Calculated properties

F4Pu2Te (space group No. 166) by r2SCAN+U => electrons per atom (filled shells, Te 5p) 4.5, band centre from the valence band top (filled shells, Te 5p) -1.90 eV, electrons per atom (filled shells, F 2p) 5.5, band centre from the valence band top (filled shells, F 2p) -6.39 eV